Computed values

Crystal  Functional  Remark  Rh–C distance in the transition state, breaking bond [Å]  Transition-state C–H distance for the bond being formed [Å]  ν_imag of the transition state (magnitude, slab frozen) [1/cm]  q_Bader(ads) at the TS [e]  Zero-point energy correction to the forward activation energy [eV]
ligand-elimination step Rh(CH2CHCH2)* + H* → Rh* + CH3CHCH2* on Rh(100)  rev-vdW-DF2  the saddle is only one stage's, and another may be higher; DFT didn't follow the whole path  2.11  1.58  798  0.02  0.03